{"compound": "amorphous In-Zn oxide (In:Zn = 1:1)", "system": "Zn atom (bonded to 4 O at 1.96 to 2.07 Å), defect-free, quenched sample 3", "method": "r2SCAN with semicore states", "remark": "such values missed their lab check; a learned potential made the glass", "electric quadrupole interaction constant C_Q(⁶⁷Zn) [MHz]": 18.0}
{"compound": "amorphous In-Ga-Zn-O (In:Ga:Zn = 2:1:3)", "system": "Zn atom (bonded to 4 O at 1.91 to 2.00 Å), no defects, quench #1", "method": "r2SCAN with semicore states", "remark": "such values missed their lab check; a learned potential made the glass", "electric quadrupole interaction constant C_Q(⁶⁷Zn) [MHz]": -9.8}